WC run on Ga3PSb2 (Imm2), -1.2% biaxial strain in the (010) plane finished: energy relative to the unstrained cell = 3.233 meV/atom, mean in-plane stress, positive in tension = -1.603 GPa
AM05 run on Pt2TlS3 (P-3m1), +1.5% biaxial strain in the (0001) plane finished: energy relative to the unstrained cell = 3.517 meV/atom, mean in-plane stress, positive in tension = 1.778 GPa
DFT (PBEsol) run on Hf2TiSnS8, ultrathin sheet, +1.6% biaxial strain in its plane finished: energy relative to the unstrained cell = 4.938 meV/atom, mean in-plane stress, positive in tension = 1.400 N/m
rigid-ion Morse (force field) run on ordered Mg0.5Zn0.5O (P3m1), +2% uniaxial strain along [0001], other dimensions held finished: energy relative to the unstrained cell = 2.226 meV/atom, uniaxial stress, positive in tension = 3.034 GPa
PBE+D3(BJ) run on ordered Al0.25Ga0.75BNP (P-6m2), +3% biaxial strain in the (0001) plane finished: energy relative to the unstrained cell = 43.49 meV/atom, mean in-plane stress, positive in tension = 14.81 GPa
PET-OMAD-S (machine-learned potential) run on Ga2Al4As3Sb3 (Cm), +0.75% biaxial strain in the (100) plane finished: energy relative to the unstrained cell = 0.724 meV/atom, mean in-plane stress, positive in tension = 0.600 GPa
Vashishta (force field) run on silicon dioxide (SiO2) (Pna21), +3.6% uniaxial strain along [010] finished: energy relative to the unstrained cell = 2.010 meV/atom, uniaxial stress, positive in tension = 1.290 GPa
DFT-LDA run on 3R-molybdenum(IV) selenide, +1% biaxial strain in the (0001) plane finished: energy relative to the unstrained cell = 2.694 meV/atom, mean in-plane stress, positive in tension = 2.177 GPa
rigid-ion Morse (force field) run on tetragonal CaTiO3 (I4/mcm), +2% biaxial strain in the (001) plane, other dimensions held finished: energy relative to the unstrained cell = 10.28 meV/atom, mean in-plane stress, positive in tension = 6.929 GPa
rigid-ion Morse (force field) run on orthorhombic perovskite barium titanium oxide, +2% biaxial strain in the (100) plane (remark: doubtful) finished: energy relative to the unstrained cell = 6.267 meV/atom, mean in-plane stress, positive in tension = 3.795 GPa
MACE-MPA-0 (machine-learned potential) run on CdSeO3 (Pnma), +1.12% shear strain between [010] and [100] finished: energy relative to the unstrained cell = 0.084 meV/atom, shear stress = 0.167 GPa
PET-OMat-S (machine-learned potential) run on TiSiC2 (Cm), +1.6% biaxial strain in the (001) plane finished: energy relative to the unstrained cell = 5.979 meV/atom, mean in-plane stress, positive in tension = 4.960 GPa
DFT (PBEsol) run on cubic perovskite CsCdF3 (Pm-3m), +2% uniaxial strain along [110], other dimensions held finished: energy relative to the unstrained cell = 1.527 meV/atom, uniaxial stress, positive in tension = 1.818 GPa
Stillinger-Weber (force field) run on ordered Cd0.8Hg0.2Se (I-4m2), +3% biaxial strain in the (100) plane finished: energy relative to the unstrained cell = 15.65 meV/atom, mean in-plane stress, positive in tension = 2.930 GPa
DFT (PBE) run on ordered LiTa0.5Nb0.5O3 (R-3), -4.5% biaxial strain in the (11-20) plane finished: energy relative to the unstrained cell = 49.26 meV/atom, mean in-plane stress, positive in tension = -16.66 GPa
DFT (PBEsol) run on ordered SrZr0.5Ti0.5O3 (I4/m), +1.5% biaxial strain in the (100) plane, other dimensions held (remark: doubtful) finished: energy relative to the unstrained cell = 6.741 meV/atom
MACE-MPA-0 (machine-learned potential) run on FeCo4 (I4/mmm), +2% uniaxial strain along [100], other dimensions held finished: energy relative to the unstrained cell = 3.531 meV/atom, uniaxial stress, positive in tension = 4.987 GPa
PET-OMAD-S+D3(BJ) (machine-learned potential) run on MgCd2ZnSe4 (Amm2), -3.6% uniaxial strain along [100] finished: energy relative to the unstrained cell = 5.004 meV/atom, uniaxial stress, positive in tension = -1.772 GPa
PET-OMat-S (machine-learned potential) run on AuCdSn2 (P-3m1), +3% biaxial strain in the (10-10) plane, other dimensions held finished: energy relative to the unstrained cell = 13.00 meV/atom, mean in-plane stress, positive in tension = 2.407 GPa
DFT (PBE) run on Na6Cl5Br (Cmmm), -1.5% biaxial strain in the (010) plane, other dimensions held finished: energy relative to the unstrained cell = 2.718 meV/atom, mean in-plane stress, positive in tension = -0.980 GPa
DFT (PBE) run on ZrSnSe4, ultrathin sheet, +1.5% biaxial strain in its plane finished: energy relative to the unstrained cell = 4.069 meV/atom, mean in-plane stress, positive in tension = 0.982 N/m
rSCAN run on zinc-blende GaAs (F-43m), +1.6% uniaxial strain along [110] finished: energy relative to the unstrained cell = 2.178 meV/atom, uniaxial stress, positive in tension = 1.888 GPa
non-SCC DFTB (tight binding) run on w-BN (P63mc), +1% uniaxial strain along [0001] finished: energy relative to the unstrained cell = 1.319 meV/atom, uniaxial stress, positive in tension = 6.506 GPa
GFN1-xTB (tight binding) run on Al2PAs (Cm), +1% uniaxial strain along [100] finished: energy relative to the unstrained cell = 0.697 meV/atom, uniaxial stress, positive in tension = 1.040 GPa
rigid-ion Morse (force field) run on ZnSnO3 (R3c), +1% biaxial strain in the (0001) plane finished: energy relative to the unstrained cell = 2.266 meV/atom, mean in-plane stress, positive in tension = 3.250 GPa
r2SCAN meta-GGA run on B1 lanthanum mononitride, +1.5% shear strain between [110] and [001] finished: energy relative to the unstrained cell = 0.983 meV/atom, shear stress = 1.126 GPa
PET-OMat-S (machine-learned potential) run on ordered Cs2Hf0.5Zr0.5I6 (R-3m), +2% biaxial strain in the (10-10) plane, other dimensions held finished: energy relative to the unstrained cell = 1.810 meV/atom, mean in-plane stress, positive in tension = 0.277 GPa
PW91 run on W2MoO9 (Cmmm), -0.8% biaxial strain in the (001) plane finished: energy relative to the unstrained cell = 2.731 meV/atom, mean in-plane stress, positive in tension = -3.640 GPa
SevenNet-0 (machine-learned potential) run on nickel (Ni), +0.75% biaxial strain in the (001) plane finished: energy relative to the unstrained cell = 0.850 meV/atom, mean in-plane stress, positive in tension = 1.653 GPa
PET-OMat-S (machine-learned potential) run on Ga2AlAs2Sb (P3m1), +1.5% uniaxial strain along [11-20] finished: energy relative to the unstrained cell = 1.429 meV/atom, uniaxial stress, positive in tension = 1.220 GPa
PET-OMat-S (machine-learned potential) run on Mg3MnO4 (C2/m), -0.75% uniaxial strain along [001] finished: energy relative to the unstrained cell = 0.423 meV/atom, uniaxial stress, positive in tension = -1.832 GPa
PET-OMAD-S (machine-learned potential) run on ordered Sn0.5Ge0.5Sc2Te4 (C222), +3% biaxial strain in the (001) plane, other dimensions held finished: energy relative to the unstrained cell = 16.91 meV/atom, mean in-plane stress, positive in tension = 2.889 GPa